First-principles data

Q: What does ωB97M-V/SMD//B3LYP-D4 give for the second transition state in the aqueous cleavage of the Si-Si bond of Si(OH)3-SiH3 (a cluster model of silicon) by HF2⁻ with NH4⁺ (3 further explicit waters, etchant at 1 mol/L, its parts already together, associative path; at this point: Si-Si breaks)?
A: The WBI(Si–Si_leaving) is 0.21, the IAO atomic charge at the Si centre is 1.93 e and the IAO charge on the leaving Si is -0.27 e.

Task: estimate the r²SCAN with HSE06 band edges result for a Zr<sub>Sn</sub> center in tetragonal rutile SnO<sub>2</sub> (in the growth that favours it most, with chemical potentials relative to the elements of -5.63 eV for Zr and 0 eV for Sn) (remark: not checked against measurements).
Answer: formation energy (charge 0, Fermi level at VBM) 0.43 eV and formation energy with the Fermi level at midgap 0.43 eV

Q: What does LAK on r²SCAN geometries give for an In atom (bonded to 6 O; to 4 O without the defect; 3.00 Å from the defect) at interstitial H (charge +1; as a hydroxyl; nearest metals Zn at 2.4 Å, Zn at 2.6 Å, In at 2.7 Å, Ga at 3.0 Å and In at 3.0 Å) in a-InGaZnO<sub>4</sub> (cooling rate 270 K/ps) (remark: such values missed their lab check, which had only other elements; a learned potential made the glass; includes a lasting rearrangement of the glass)?
A: The C_Q(¹¹⁵In) is -235 MHz.

Q: What does ωB97M-V/C-PCM//B3LYP-D4 give for aqueous Si–N bond cleavage by F⁻ at a Si(NH<sub>2</sub>)-NH corner site of the Si<sub>4</sub>(NH)<sub>6</sub> cage model of silicon nitride (other corners H-terminated) (3 further explicit waters, etchant at 1 mol/L, associative path) (remark: this method missed its lab check; the change with temperature is unreliable; ωB97M-V's Si-N barriers are far below those from measured etch rates)?
A: The common logarithm of the transition-state theory (TST) rate per bond per second in 1 molar etchant at 80 °C is 2.2.

Task: estimate the HSE06 ΔSCF on r²SCAN+rVV10 geometries result for a Nb atom (in Cl4Nb; bonded to 4 Cl, and to 3 O of the surface) of reacted NbCl5 (split into Cl4Nb (on Al and O) and Cl (on Al)) on pristine (0001) facet of α-phase Al<sub>2</sub>O<sub>3</sub> (coverage 0.73 per nm²) (remark: its lab check passed, but had no case like this; its calibration, in a metal, may not carry over; other products may be lower; less sure, as electrons probably drifted into a level that the hole pulls down; less sure for a transition metal in a compound).
Answer: niobium 3d5/2 ionisation energy referred to the adsorbate-free surface's vacuum level after calibration against a single measured line 212.94 eV

Q: What does r²SCAN + Boltzmann transport give for C54 TiSi2(001) with one adsorbed Si atom per cell (157 Å² surface cell, with a the shortest axis and c the longest) (remark: this method missed its lab check on pure metals; the bare face reconstructs in this cell)?
A: The degree of diffuse electron scattering, 1 - p (0 when purely specular) is 0.449, the current-direction-averaged slope of film resistivity versus inverse thickness per surface, thick-film limit is 7.38 μΩ cm nm, the Δρ·d per surface, thick-film limit, I ∥ [100] is 7.48 μΩ cm nm, the Δρ·d per surface, thick-film limit, I ∥ [010] is 7.28 μΩ cm nm, the σ<sub>diff</sub> per defect is 29.3 Å² and the Δ(ρt) relative to the clean surface, per defect per nm² is 4.81 μΩ cm nm.

Q: What does B3LYP-D4/C-PCM give for the aqueous cleavage of the Si-O bond of SiH(OSiH3)2-OSiH3 (a cluster model of hydrogen silsesquioxane) by OH⁻ (3 further explicit waters, etchant at 1 mol/L, associative path) (remark: this method missed its lab check)?
A: The Gibbs free energy increase at 25 °C between the two points that define the ωB97M-V barrier is 48.2 kJ/mol.

Q: What does r²SCAN + Boltzmann transport with a constant mean free path give for Ru1 Sb1 (Pnma) (r2SCAN structure, axes b < a < c) (remark: this method missed its lab check; a component's sign depends on the scattering that is assumed)?
A: The ordinary R<sub>H</sub> (B ∥ a, B → 0, 295 K) is 2.46 ×10⁻¹⁰ m³/C, the ordinary Hall effect (OHE) coefficient in a weak b-axis magnetic field at 295 K (negative for electrons) is 0.747 ×10⁻¹⁰ m³/C, the low-field ordinary Hall coefficient R<sub>H</sub> at 295 K for B ∥ c is 1.59 ×10⁻¹⁰ m³/C and the low-field ordinary Hall constant at 295 K, averaged over field directions (positive if hole-like) is 1.60 ×10⁻¹⁰ m³/C.

Task: estimate the ωB97M-V//ωB97X-D3(BJ) result for the gas-phase reaction Mo(MeCp)(CO)(NO) + HOSiH2OSiH2OH → MoH(OSiH2OSiH2OH)(MeCp)(CO)(NO) (second reactant: a molecular model of a pair of neighbouring silanols; surface modeled: silica).
Answer: κ<sub>Eck</sub> at 100 °C for the highest-lying TS 1, κ<sub>Eck</sub> at 200 °C for the highest-lying TS 1, κ<sub>Eck</sub> at 300 °C for the highest-lying TS 1 and κ<sub>Eck</sub> at 400 °C for the highest-lying TS 1

Q: What does RPBE//rev-vdW-DF2 give for Mo1 P4 (C2/c) (remark: not checked against measurements)?
A: The free energy of formation from the elements (solid Mo + black phosphorus) at 200 °C, harmonic approximation is -0.316 eV atom⁻¹, the free energy of formation from the elements (solid Mo + black phosphorus) at 300 °C, harmonic approximation is -0.311 eV atom⁻¹ and the free energy of formation from the elements (solid Mo + black phosphorus) at 400 °C, harmonic approximation is -0.305 eV atom⁻¹.

Q: What does r2SCAN meta-GGA give for a Na<sub>B</sub> center in cubic BN (remark: this charge state isn't settled)?
A: The Bader charge of the Na atom in charge state +1 is 0.80 e and the Bader charge of the Na atom in charge state 0 is 0.80 e.

Task: estimate the r2SCAN meta-GGA result for GaN (hexagonal, P63mc) with 6.25% Mg occupancy on the Ga site (2.7×10²¹ cm⁻³) (periodic array of neutral dopants, at the undoped r2SCAN lattice, no spin-orbit coupling) (remark: not checked against measurements).
Answer: fraction of the conduction band edge state on magnesium 0.4 % and E<sub>c</sub>(minority spin) − E<sub>c</sub>(majority spin) 0.016 eV

Q: What does r²SCAN+rVV10 give for a Ru<sub>i</sub> center in molybdenite (MoS<sub>2</sub>) (P6<sub>3</sub>/mmc)?
A: The Bader charge of the Ru atom in charge state +2 is 0.75 e, the Bader charge of the Ru atom in charge state -1 is 0.37 e and the Bader charge of the Ru atom in charge state -2 is 0.31 e.

Task: estimate the ωB97M-V/C-PCM//B3LYP-D4 with no outer waters result for the aqueous equilibrium [Bi(H2O)8]³⁺ + Cl⁻ ⇌ [BiCl(H2O)7]²⁺ + H2O (remark: the same calculation in ωB97M-V/SMD missed its lab check).
Answer: lg K for complex formation at 25 °C 14.5

Q: What does DD-RSH-CAM give for a Pt<sub>Si</sub> center in N2 O1 Si2 (Cmc2<sub>1</sub>)?
A: The shortest Pt–O bond length, q = +2 is 1.80 Å, the Pt dopant offset from the lattice site at q = +2 is 0.20 Å, the shortest Pt–O bond length, q = +1 is 1.87 Å, the Pt dopant offset from the lattice site at q = +1 is 0.28 Å, the shortest Pt–O bond length, q = 0 is 1.93 Å and the Pt dopant offset from the lattice site at q = 0 is 0.37 Å.

Task: estimate the scalar-relativistic r²SCAN result for the phosphorus–gold neutral-atom pair in isolation (lowest electronic state found, spin-unrestricted).
Answer: net number of unpaired electrons at 0.6 Å 0.00, net number of unpaired electrons at 0.7 Å 0.00, net number of unpaired electrons at 0.8 Å 0.00, net number of unpaired electrons at 0.9 Å 2, net number of unpaired electrons at 1 Å 2 and net number of unpaired electrons at 1.1 Å 2